Computed values

Q: What does DFT-PBEsol give for Ir2NbGe2 (I4/mmm, No. 139)?
A: The enthalpy of formation is -0.10 eV per atom.

Q: What does HSEsol+SOC give for Ti4TaC5 (I4/m, No. 87) (at 5 GPa)?
A: The calculated band-gap energy is 0.00 eV.

Q: What does DFT-r2SCAN give for YbHOSe (P2_1/m, No. 11)?
A: The mean bond length between the Yb site and its 3 nearest neighbours is 2.288 Å.

Task: estimate the r²SCAN+D3(BJ) result for ZrPtS4 (C2/m, No. 12).
Answer: enthalpy of formation -1.12 eV per atom